Calculations on the reaction Pt(acac)2(g) + 3/2 SiH4(g) → Pt(s) + 3/2 SiH3OC(CH3)(CHC(CH3)(O))(g) + 1/2 CH3C(CH2)OH(g) + 1/4 C2H4(g) + 1/2 HCHO(g) (acac: acetylacetonate) with optB88-vdW//rev-vdW-DF2 (remark: this method missed its lab check, putting depositions too far uphill) yield a ΔE_elec of reaction of -1.05 eV, a Gibbs free energy of reaction at 200 °C and 1 bar partial pressure of each gas of -1.41 eV, a Gibbs free energy of reaction at 300 °C and 1 bar partial pressure of each gas of -1.50 eV and a Gibbs free energy of reaction at 400 °C and 1 bar partial pressure of each gas of -1.59 eV.

With B3LYP-D4/C-PCM with no outer waters, we obtain for aqueous [WO2(C7H4O3)(OH)2]²⁻ (distorted octahedral, singlet, ligand bound by 1 carboxyl O and 1 phenolic O; ligand, in any protonation state: salicylate) a largest harmonic wavenumber of 3808 cm⁻¹.